Simulation summary

* Y4RuIn2 (space group C2/m): DFT-r2SCAN mean Bader effective charge Q_B of Y 1.45 e, mean Bader effective charge Q_B of Ru -2.36 e, mean Bader effective charge Q_B of In -1.71 e
* V3Al2 (space group C2/c): DFT-r2SCAN mean Bader effective charge Q_B of V 0.10 e, mean Bader effective charge Q_B of Al -0.15 e
* KScIn2Cl6 (space group R-3): r2SCAN+rVV10 mean Bader effective charge Q_B of K 0.86 e, mean Bader effective charge Q_B of Sc 2.01 e, mean Bader effective charge Q_B of In 0.80 e, mean Bader effective charge Q_B of Cl -0.75 e
* VZnAl2 (space group P4/mmm): DFT-r2SCAN mean Bader effective charge Q_B of V 0.38 e, mean Bader effective charge Q_B of Zn -0.97 e, mean Bader effective charge Q_B of Al 0.30 e
* IrIn2 (space group Fddd): DFT-r2SCAN mean Bader effective charge Q_B of Ir -1.08 e, mean Bader effective charge Q_B of In 0.54 e
* CeB2C2 (space group P4/mbm): DFT-r2SCAN mean Bader effective charge Q_B of Ce 1.67 e, mean Bader effective charge Q_B of B 1.71 e, mean Bader effective charge Q_B of C -2.54 e
* La4Y3S8 (space group C2/m): r2SCAN+rVV10 mean Bader effective charge Q_B of La 1.65 e, mean Bader effective charge Q_B of Y 1.83 e, mean Bader effective charge Q_B of S -1.51 e
* Ni12AlSn3 (space group P4/mmm): DFT-r2SCAN mean Bader effective charge Q_B of Ni -0.31 e, mean Bader effective charge Q_B of Al 1.99 e, mean Bader effective charge Q_B of Sn 0.58 e
* KNa(BH4)2 (space group R-3m): DFT-r2SCAN mean Bader effective charge Q_B of K 0.86 e, mean Bader effective charge Q_B of Na 0.90 e, mean Bader effective charge Q_B of B 1.80 e, mean Bader effective charge Q_B of H -0.67 e
* Sr2CaAg4Zn3 (space group P-4m2): DFT-r2SCAN mean Bader effective charge Q_B of Sr 1.39 e, mean Bader effective charge Q_B of Ca 1.31 e, mean Bader effective charge Q_B of Ag -0.82 e, mean Bader effective charge Q_B of Zn -0.27 e
* Rb4CaCd3Cl12 (space group Im-3m): r2SCAN+rVV10 mean Bader effective charge Q_B of Rb 0.90 e, mean Bader effective charge Q_B of Ca 1.57 e, mean Bader effective charge Q_B of Cd 1.24 e, mean Bader effective charge Q_B of Cl -0.74 e
* Rh2Al9 (space group P21/c): DFT-r2SCAN mean Bader effective charge Q_B of Rh -5.06 e, mean Bader effective charge Q_B of Al 1.12 e
* SrAgIn2 (space group Cmcm): DFT-r2SCAN mean Bader effective charge Q_B of Sr 1.35 e, mean Bader effective charge Q_B of Ag -0.75 e, mean Bader effective charge Q_B of In -0.30 e
* Sr4Y2Fe6O15 (space group Fmm2): r2SCAN+U mean Bader effective charge Q_B of Sr 1.60 e, mean Bader effective charge Q_B of Y 2.25 e, mean Bader effective charge Q_B of Fe 1.63 e, mean Bader effective charge Q_B of O -1.38 e
* Rh2Pd2Pt3 (space group C2/m): DFT-r2SCAN mean Bader effective charge Q_B of Rh 0.20 e, mean Bader effective charge Q_B of Pd 0.09 e, mean Bader effective charge Q_B of Pt -0.19 e
* RbPbCuS2 (space group P2/c): r2SCAN+rVV10 mean Bader effective charge Q_B of Rb 0.82 e, mean Bader effective charge Q_B of Pb 0.90 e, mean Bader effective charge Q_B of Cu 0.32 e, mean Bader effective charge Q_B of S -1.02 e
* Dy(IO3)3·2H2O (space group P-1): r2SCAN+rVV10 mean Bader effective charge Q_B of Dy 2.32 e, mean Bader effective charge Q_B of H 0.63 e, mean Bader effective charge Q_B of I 2.72 e, mean Bader effective charge Q_B of O -1.18 e
* Rh4Zn2GaSn (space group P4/mmm): DFT-r2SCAN mean Bader effective charge Q_B of Rh -0.62 e, mean Bader effective charge Q_B of Zn 0.52 e, mean Bader effective charge Q_B of Ga 0.63 e, mean Bader effective charge Q_B of Sn 0.81 e
* Rb2Cd2PdCl8 (space group C2/m): r2SCAN+rVV10 mean Bader effective charge Q_B of Rb 0.87 e, mean Bader effective charge Q_B of Cd 1.21 e, mean Bader effective charge Q_B of Pd 0.65 e, mean Bader effective charge Q_B of Cl -0.60 e
* RhIr2Sn4 (space group C2/m): DFT-r2SCAN mean Bader effective charge Q_B of Rh -0.76 e, mean Bader effective charge Q_B of Ir -1.05 e, mean Bader effective charge Q_B of Sn 0.72 e
* Ag2SeF6 (space group P42/mnm): DFT-r2SCAN mean Bader effective charge Q_B of Ag 0.84 e, mean Bader effective charge Q_B of Se 2.32 e, mean Bader effective charge Q_B of F -0.67 e
* ordered Ta0.6Nb0.4 (space group I4/mmm): DFT-r2SCAN mean Bader effective charge Q_B of Ta -0.07 e, mean Bader effective charge Q_B of Nb 0.10 e
* Sm5Ir3 (space group P4/ncc): DFT-r2SCAN mean Bader effective charge Q_B of Sm 1.32 e, mean Bader effective charge Q_B of Ir -2.20 e
* Zr6CoGa2H10 (space group P-62c): DFT-r2SCAN mean Bader effective charge Q_B of Zr 1.48 e, mean Bader effective charge Q_B of Co -0.11 e, mean Bader effective charge Q_B of Ga -1.13 e, mean Bader effective charge Q_B of H -0.65 e
* Zr4NbAu3 (space group P4/mmm): DFT-r2SCAN mean Bader effective charge Q_B of Zr 1.32 e, mean Bader effective charge Q_B of Nb -0.66 e, mean Bader effective charge Q_B of Au -1.55 e
* Ba2LaRuO6 (space group R-3): DFT-r2SCAN mean Bader effective charge Q_B of Ba 1.58 e, mean Bader effective charge Q_B of La 2.07 e, mean Bader effective charge Q_B of Ru 2.15 e, mean Bader effective charge Q_B of O -1.23 e
* Ti2Ge3 (space group Cmce): DFT-r2SCAN mean Bader effective charge Q_B of Ti 1.14 e, mean Bader effective charge Q_B of Ge -0.76 e
* Y2Ni2Pt5Al (space group P4/mbm): DFT-r2SCAN mean Bader effective charge Q_B of Y 1.81 e, mean Bader effective charge Q_B of Ni -0.04 e, mean Bader effective charge Q_B of Pt -1.06 e, mean Bader effective charge Q_B of Al 1.76 e
* Sn4Bi (space group P21/c): r2SCAN+rVV10 mean Bader effective charge Q_B of Sn 0.03 e, mean Bader effective charge Q_B of Bi -0.13 e
* K2LiCdCl5 (space group Cmc21): r2SCAN+rVV10 mean Bader effective charge Q_B of K 0.86 e, mean Bader effective charge Q_B of Li 0.90 e, mean Bader effective charge Q_B of Cd 1.21 e, mean Bader effective charge Q_B of Cl -0.77 e
* In5As3S3 (space group Pmm2): r2SCAN+rVV10 mean Bader effective charge Q_B of In 1.04 e, mean Bader effective charge Q_B of As -0.84 e, mean Bader effective charge Q_B of S -0.89 e
* Zr4Ir12B15 (space group P-1): DFT-r2SCAN mean Bader effective charge Q_B of Zr 1.89 e, mean Bader effective charge Q_B of Ir -0.67 e, mean Bader effective charge Q_B of B 0.03 e